Computed values

The reaction [C5H9O2]* + Mo(CO)6 → [C5H9O2]Mo(CO)5* + CO at a full inhibitor layer of pivalic acid (bound by tBuCOOH → C5H9O2* + ½ H2; 3.9 per nm²) on TiN(100) (clean surface) (surface cell area 1.78 nm², p = 10 Pa) was studied in transition-state theory on rev-vdW-DF2//r²SCAN+rVV10 (remark: not checked against measurements; from a constrained structure, not a true saddle; its electronic state is in doubt; the final products' energy is unknown; the reference layer relaxed to a lower form; with estimated vibrations), where its log10(r_net / s⁻¹) per site at 150 °C, competing reactions neglected equals -67.2, its log10(r_net / s⁻¹) per site at 250 °C, competing reactions neglected equals -54.7 and its log10(r_net / s⁻¹) per site at 350 °C, competing reactions neglected equals -46.2.